1. SiSn (Cm), neutral Sn vacancy (site 5 of 5), 30-atom cell: PBEsol density of states within about 0.4 eV of the Fermi level 0.216 states/eV per atom
2. Ti3ScN4 (No. 221): PBEsol density of states within about 0.4 eV of the Fermi level 0.367 states/eV per atom, energy of mixing from TiN and ScN in the Fm-3m structure 28.40 meV/atom
3. AgAu2 (No. 71): PBEsol density of states within about 0.4 eV of the Fermi level 0.259 states/eV per atom
4. ReBaO3 (No. 221), point defect Nb_Re, 25% Nb substitution: WC density of states within about 0.4 eV of the Fermi level 0.468 states/eV per atom
5. Al (No. 225), neutral point defect H_i, 27-atom simulation cell: optB86b-vdW (remark: doubtful: the k-mesh, or the interpolation on it, may be too coarse) density of states within about 0.4 eV of the Fermi level 0.421 states/eV per atom
6. VEuSe4 (No. 141): LAK (remark: doubtful) density of states within about 0.4 eV of the Fermi level 0.681 states/eV per atom, spin polarisation near the Fermi level 85.00 %
7. Ag6ZnSn (Pmm2), neutral Sn vacancy, 32-atom cell: SCAN density of states within about 0.4 eV of the Fermi level 0.279 states/eV per atom
8. Si2CGe (Pmm2), neutral Si vacancy (next to 4 Ge), 32-atom cell: GFN1-xTB (tight binding) density of states within about 0.4 eV of the Fermi level 0.193 states/eV per atom
9. Sn2S3Te (P3m1): PBEsol density of states within about 0.4 eV of the Fermi level 0.251 states/eV per atom
10. W2NbHfC3 (No. 160): r2SCAN density of states within about 0.4 eV of the Fermi level 0.246 states/eV per atom
11. WNbO4 (P-6m2), neutral Nb-on-W antisite, 24-atom cell: optB88-vdW (remark: doubtful) density of states within about 0.4 eV of the Fermi level 0.353 states/eV per atom
12. HfTi3Si8 (C222): LDA density of states within about 0.4 eV of the Fermi level 0.334 states/eV per atom
13. MoNbGe4 (No. 26), neutral point defect V_Mo, 24-atom simulation cell: rSCAN density of states within about 0.4 eV of the Fermi level 0.401 states/eV per atom
14. LaRu4P12 (Im-3): LDA density of states within about 0.4 eV of the Fermi level 0.233 states/eV per atom
15. Ni3Co3Sb2 (No. 99), point defect Cu_Ni (next to 4 Co, 4 Ni and 4 Sb), 16.7% Cu substitution: PBE density of states within about 0.4 eV of the Fermi level 0.829 states/eV per atom, net spin moment of the cell 2.212 μB, largest spin moment on one atom 0.657 μB
16. ordered Hf0.75Ti0.25C (No. 12), neutral point defect V_Hf (site 1 of 2), 32-atom simulation cell: r2SCAN density of states within about 0.4 eV of the Fermi level 0.258 states/eV per atom
17. PdSbSe (P213): AM05 density of states within about 0.4 eV of the Fermi level 0.395 states/eV per atom
18. TiMoN (I-4m2), C substituting for N (next to 2 Mo and 4 Ti), under +0.8% of biaxial strain in the (001) plane, 10% C: PBE density of states within about 0.4 eV of the Fermi level 0.666 states/eV per atom
19. InAgAu3 (No. 156): vdW-DF2 (remark: doubtful) density of states within about 0.4 eV of the Fermi level 0.292 states/eV per atom
20. Ir3Ge7-type Mo3Sb7: r2SCAN (remark: doubtful: the average over energy may be far from the value at the Fermi level itself, and can even change the other way) density of states within about 0.4 eV of the Fermi level 0.694 states/eV per atom
21. ReMoW2Se8 (No. 25), point defect P_Se (site 1 of 4), 1-in-16 replacement: r2SCAN+D3(BJ) (remark: doubtful: the cells may differ in a second way, such as a distortion that only some of them made, so their differences needn't come from the stated change) density of states within about 0.4 eV of the Fermi level 0.254 states/eV per atom
22. WNbS2Se2 (No. 187): PBE+D3(BJ) (remark: doubtful) density of states within about 0.4 eV of the Fermi level 0.417 states/eV per atom
23. Al6WNb (No. 123): PBEsol density of states within about 0.4 eV of the Fermi level 0.434 states/eV per atom
24. AuPt (No. 123): r2SCAN density of states within about 0.4 eV of the Fermi level 0.713 states/eV per atom
25. hexagonal ReB2, point defect Mo_Re, 25% Mo substitution: optB88-vdW density of states within about 0.4 eV of the Fermi level 0.277 states/eV per atom
26. WTaS4 (No. 187), point defect Sb_S (next to 3 W), 1-in-16 replacement: LDA (remark: doubtful) density of states within about 0.4 eV of the Fermi level 0.473 states/eV per atom
27. MoHfCN (No. 156), neutral point defect V_Hf, 36-atom simulation cell: LDA density of states within about 0.4 eV of the Fermi level 0.306 states/eV per atom
28. NiAs-type CrSb: LDA density of states within about 0.4 eV of the Fermi level 0.630 states/eV per atom, spin polarisation near the Fermi level 25.42 %, largest spin moment on one atom 2.687 μB; vs observed: ordered moment 2.7 μB (for Cr, 298 K, neutron diffraction)
29. W2NbS4Se2 (Cm), Cl substituting for S (site 3 of 4), 12.5% Cl: PBE density of states within about 0.4 eV of the Fermi level 0.185 states/eV per atom
30. C49 ZrSi2: r2SCAN+rVV10 density of states within about 0.4 eV of the Fermi level 0.227 states/eV per atom
31. Si4C3Ge (Pmm2), neutral Cu interstitial, 32-atom cell: PBEsol density of states within about 0.4 eV of the Fermi level 0.102 states/eV per atom
32. VTaN (No. 129): LDA density of states within about 0.4 eV of the Fermi level 0.500 states/eV per atom